Computed values

One impact of a neutral 25 eV Ar atom on free monolayer of h-BN (incident along the normal, aimed at a point 0.1 Å from the highest B atom, on a line that passes 0.10 Å from B at the top and 1.38 Å from N at the top, slab at 0 K, at the moment of the greatest force on the projectile) was studied in r²SCAN molecular dynamics (remark: one trajectory, not a mean), where its force on the incident particle equals 34.2 eV/Å, its distance between the projectile and the nearest B atom equals 1.39 Å, its projectile depth d below the host's uppermost atom (d < 0 above it) equals -1.16 Å and its instantaneous projectile kinetic energy equals 6.84 eV.
Within r²SCAN molecular dynamics, one impact of a neutral 50 eV Ar atom on HF-treated α-cristobalite SiO2(101), 4.9 single silanols and 2.5 added HF per nm² (vertical incidence, aimed 0.1 Å from the highest Si, line passing 0.65 Å from an F at z = +0.4 Å and 0.10 Å from an Si at z = −1.1 Å (z up from the top), slab 0 K, at the projectile's peak force) (remark: one trajectory, not a mean) is found to have a force on the incident particle of 43.7 eV/Å, a distance between the projectile and the nearest F atom of 1.42 Å and a projectile depth d below the host's uppermost atom (d < 0 above it) of -1.28 Å.
Within r²SCAN molecular dynamics, one impact of a neutral 25 eV He atom on Si(100)-(2×1) with H-saturated dimers (1 H on each dimer Si) (normal incidence, aim point 0.1 Å from the highest-lying Si, line–atom distances 0.58 Å (H, 1.4 Å above top) and 0.10 Å (Si, at top), 0 K slab, at the peak of the force on the projectile) (remark: one trajectory, not a mean) is found to have a force on the incident particle of 38.1 eV/Å, a distance between the projectile and the nearest Si atom of 0.98 Å, a projectile depth d below the host's uppermost atom (d < 0 above it) of -0.82 Å and an instantaneous projectile kinetic energy of 4.81 eV.
One impact of a neutral 15 eV Ar atom on reconstructed bare β-Si3N4(0001) (perpendicular impact, aimed 1.78 Å laterally from a N atom 0.8 Å beneath the top and 0.46 Å from a Si atom 1.9 Å beneath the top, 0 K slab, at the instant of greatest force on the projectile) was studied in r²SCAN molecular dynamics (remark: one trajectory, not a mean), where its force on the incident particle equals 21.1 eV/Å, its distance between the projectile and the nearest Si atom equals 1.74 Å, its projectile depth d below the host's uppermost atom (d < 0 above it) equals 0.39 Å and its instantaneous projectile kinetic energy equals 3.26 eV.